When WMoRh [I4mm] is calculated with DFT-r2SCAN, the ΔH_f is -0.03 eV per atom.
We ran DFT-r2SCAN on CaPt7Sb2P2 [I4/mmm] and found that its ΔH_f is -0.62 eV per atom.
When FeRhPdCu [F-43m] is calculated with DFT-r2SCAN, the ΔH_f is -0.14 eV per atom.
We ran DFT-r2SCAN on Gd3IO8 [Cmcm] and found that its ΔH_f is -2.57 eV per atom.
We ran DFT-r2SCAN on Zr4CoRh3 [Pm] and found that its ΔH_f is -0.69 eV per atom.
We ran DFT-r2SCAN on La2PdZn4Ge3 [P-4m2] and found that its ΔH_f is -0.60 eV per atom.
When BaSr3Mo4O12 [P4/nmm] is calculated with r2SCAN+U, the ΔH_f is -2.62 eV per atom.
We ran DFT-r2SCAN on TaAsO4 [Pnna] and found that its ΔH_f is -2.28 eV per atom.
When MnCr2V3(PO4)6 [P1] is calculated with r2SCAN+U, the ΔH_f is -2.43 eV per atom.
We ran r2SCAN+rVV10 on Li2Cd3Br8 [C2/m] and found that its ΔH_f is -1.23 eV per atom.
When Rh4ZnGa3 [Pmmm] is calculated with DFT-r2SCAN, the ΔH_f is -0.72 eV per atom.
When CrGeRuO6 [P42nm] is calculated with r2SCAN+U, the ΔH_f is -1.76 eV per atom.
When NaLaIn2Br6 [R3] is calculated with r2SCAN+rVV10, the ΔH_f is -1.51 eV per atom.
We ran DFT-r2SCAN on K4CuMg3F12 [Im-3m] and found that its ΔH_f is -3.27 eV per atom.
When LaRu2C2 [Fddd] is calculated with DFT-r2SCAN, the ΔH_f is -0.20 eV per atom.
When Sc3NiGa3Sn2 [P-62m] is calculated with DFT-r2SCAN, the ΔH_f is -0.57 eV per atom.